First-principles data

[DFT-HSE06] Fe3Co2Ni3 (P3m1) (remark: doubtful: the cell isn't fully relaxed): electronic density of states near the Fermi level (within about 0.4 eV) = 0.568 states/eV per atom, degree of spin polarisation around EF = -62.92 %, maximum atom-resolved spin moment = 3.094 μB
[r2SCAN+D3(BJ)] Bi2Sb3GaTe9 (Cm): mean interlayer distance = 10.34 angstrom
[SevenNet-0 (machine-learned potential)] Ca4In2O (I41/amd) (remark: doubtful: it relaxed to a cell whose proportions differ from the given one's by over 8%): bulk modulus B0 = 42 GPa
[PET-MAD-S 1.6 (machine-learned potential)] L12 ZrRh3, substitutional Hf on the Zr site (Hf(Zr)), site fraction 1/8: ΔE_sub = -0.12 eV
[DFT-r2SCAN] Sc4S (R-3m), substitutional N on the S site (N(S)), site fraction 1/7: length of lattice vector a = 3.418 angstrom, cell parameter along the c axis = 33.30 angstrom, average nearest-neighbor distance at the 6-coordinate dopant site = 2.285 angstrom, lattice volume change on a per-atom basis = -1.635 %
[HISS] RuPdGaAl (F-43m), substitutional Sn on the Ga site (Sn(Ga)), site fraction 1/8: electronic density of states near the Fermi level (within about 0.4 eV) = 0.312 states/eV per atom
[rVV10] Al2S2Se (C2/m), freestanding sheet, 1L: average electron effective mass = 0.75 m_0
[DFT-HSE06] Mg3VO4 (Cmmm), substitutional Ca on the Mg site (Ca(Mg)) (site 1 of 2), site fraction 1/12: theoretical widest gap in the density of states around EF = 2.314 eV, theoretical occupied-unoccupied gap = 2.314 eV, total spin moment ms of the cell = 0.000 μB, maximum atom-resolved spin moment = 2.381 μB
[SCAN+rVV10] Ca2YZn3 (P4/mmm), (110)-oriented surface, t_film = 10.1 Å: work function Φ = 3.39 eV
[DFT-r2SCAN] RhPd2Cu5 (Fmmm), substitutional Zn on the Rh site (Zn(Rh)), site fraction 1/4: ΔE_sub = -1.01 eV
[DFT-PBEsol] HfAgCuIn (F-43m), (110)-oriented surface, t_film = 11.5 Å: theoretical bandgap energy = 0.00 eV
[MS0] Y8CuTe4Se3 (R-3m): electronic density of states near the Fermi level (within about 0.4 eV) = 0.447 states/eV per atom